At the r2SCAN level, Hf3 N8 Zr5 (P-6m2) (+1.5% uniaxial deformation along [0001]) shows a mean transverse strain of -0.278 %.